DFT results

## Pd20Te7 (space group R-3), Cl substituting for Te (12-fold site), 1 in 14
r2SCAN+rVV10 results
energy of substitution: 1.4 eV